| Formula | Symmetry | System | Method | Result |
|---|---|---|---|---|
| K3Au3Bi2 | R-3m | - | r2SCAN+rVV10 | V/N 30.0 Å3/atom |
| BaGaH | R-3m, no. 166 | - | r2SCAN | V/N 24.5 Å3/atom |
| Na2VO2(BO3) | Pm | - | r2SCAN | ρ 3.08 g/cm³; cohesion energy 5.43 eV/atom |
| KAg2P4 | I4/mmm, no. 139 | - | r2SCAN | ρ 4.03 g/cm³; formation energy with respect to competing phases 92 meV/atom; cohesion energy 3.05 eV/atom; density of states at the Fermi level 0.22 per eV per atom |
| ScZr2O5Br | P21/c, no. 14 | - | r2SCAN+D4 | magnetization M 0.00 μB per atom |
| Sr4PtO6 | R-3c, no. 167 | - | r2SCAN | ρ 6.52 g/cm³; formation energy with respect to competing phases -83 meV/atom; cohesion energy 5.21 eV/atom |
| YFeSi2 | P21/m, no. 11 | NSP calculation | r2SCAN | V/N 16.1 Å3/atom |
| AgCdGaTe3 | Cm, no. 8 | temperature: 300, doping: 20 | scattering in proportion to the density of states in r2SCAN with spin-orbit coupling | n-type Seebeck coefficient S (n = 10²⁰ cm⁻³, T = 300 K, scattering rate ∝ DOS) -9 μV K⁻¹; Seebeck coefficient α at 300 K for 10²⁰ cm⁻³ hole doping with relaxation time τ ∝ 1/DOS 32 μV K⁻¹ |
| Ra2ZnN2 | I4/mmm, no. 139 | - | r2SCAN+rVV10 | ρ 7.55 g/cm³; formation energy with respect to competing phases -43 meV/atom; cohesion energy 3.42 eV/atom |
| Na2ZnPCl | P63/mmc, no. 194 | - | r2SCAN | V/N 20.9 Å3/atom |
| BaCeAl2O6 | P4/mmm, no. 123 | - | r2SCAN | magnetization M 0.00 μB per atom |
| Na2TiNiH6 | P4/mmm, no. 123 | wavelength: 1064, thickness: 10 | PBEsol, for the best-conducting or the mean polarisation | energy ħω_pl of the lowest plasma resonance (highest-conductivity or mean polarisation) 8.07 eV |
| Ti2Se2S | Immm, no. 71 | - | PBEsol | V/N 18.3 Å3/atom |
| SrSbSe2F | P4/nmm, no. 129 | - | r2SCAN | photon-energy span of the hyperbolic band 0.16 eV; chroma 4; L* 75; a* -4; CIE 1976 colour parameter b* 0.00; planar-surface αs 50 % |
| NaSbBr2F2 | P-1, no. 2 | - | HSE06, on the structure from r2SCAN | optical dielectric constant ε∞ calculated with HSE06 3.47 |
| CaAu2 | Imma, no. 74 | - | r2SCAN | formation energy -0.76 eV/atom |